Calculated properties

K1 O2 Tl1 (R3̄m, #166) was studied in mBEEF, where its calculated energy gap equals 1.39 eV. Within r2SCAN+SOC, Ge2 Pb1 Sn1 Ti4 (P2/m, #10) is found to have a N(E) within ~0.4 eV of E_F of 0.626 states/eV per atom. Within DFT (r2SCAN), F6 Mn1 Pt1 (R3̄, #148) (remark: not the ground state) is found to have a unit-cell edge length a of 5.107 Å, a unit cell dimension c of 14.10 Å, a ρ of 5.694 g cm⁻³, a mean distance to the closest neighbouring atom of 1.972 Å and a separation of the closest pair of atoms of 1.959 Å. Experiment gives it a = 5.09, c = 14.23 Å (LiSbF6 type, powder) and a density of 5.64 g/cm³ (LiSbF6 type, powder). La1 O3 Sc1 (P2₁/m, #11) was studied in r2SCAN+rVV10, where its effective mass of electrons equals 0.76 m_e. A 2D sheet of Se2 Te1 (C2, #5) (5L) was studied in rVV10, where its hole effective mass (harmonic mean over directions) equals 0.274 m_e. Within SCAN+rVV10, At2 Br1 Cl5 (Cm, #8) is found to have a volume per atom of 31.3 Å³/atom. A Br substitutional on S (next to 1 Pb, 3 Rb and 2 Th) in Pb1 Rb2 S4 Th1 (P2/m, #10) (doped with 12.5% bromine) was studied in r2SCAN+rVV10, where its net μ_spin per cell equals 1 μ_B and its highest spin magnetic moment among all atomic sites equals 0.200 μ_B. Al substituting for In (site 1 of 2) in Au4In3Sb (I4/mmm) (1 in 12) was studied in hybrid DFT (HSE06) (remark: doubtful), where its N(E) within ~0.4 eV of E_F equals 0.283 states/eV per atom. Within DFT (r2SCAN), Pd5Bi2 (P-1) is found to have a unit-cell edge length a of 5.860 Å, a b of 6.800 Å and a unit cell dimension c of 7.721 Å. C5 Ti3 W1 Zr1 (R3m, #160) was studied in DFT (r2SCAN), where its N(E) within ~0.4 eV of E_F equals 0.243 states/eV per atom. The (100) face of Ca1 Pt3 Si1 (I4mm, #107) (4.0 Å thin film) was studied in DFT (r2SCAN) (remark: doubtful), where its N(E) within ~0.2 eV of E_F equals 0.167 states/eV per atom. Within rVV10, Mg2GeO4 (Pbam) is found to have a calculated maximum bandgap in the neighbourhood of the Fermi energy of 3.490 eV and a calculated HOMO-LUMO energy gap ΔE_HL of 3.490 eV. As measured, Mg2GeO4 (spinel, Fd-3m) has an optical gap of 5.1 eV (film, spectroscopic ellipsometry). A Zn substitutional on Mg in Ag1 Mg2 Pt9 (P4/mmm, #123) (1 of 4 replaced) was studied in DFT (PBEsol), where its N(E) within ~0.4 eV of E_F equals 0.775 states/eV per atom. The neutral C vacancy (site 1 of 4) in C4 Ge2 Si5 Sn1 (Pmm2, #25) (supercell of 48 atoms) was studied in HSEsol, where its N(E) within ~0.4 eV of E_F equals 0.066 states/eV per atom. Cu substituting for Cr in HfWCr4 (F-43m) (1 in 16) was studied in rMS-RPBEl (remark: doubtful: it includes the strain energy of another functional's geometry), where its energy of substitution equals 0.49 eV. Within DFT (r2SCAN), the neutral Pd vacancy (next to 6 Cu and 6 Pd) in Cu4 Pd5 (I4/mmm, #139) (Cu-rich environment, 27 atoms per supercell) is found to have an E_f of 1.09 eV.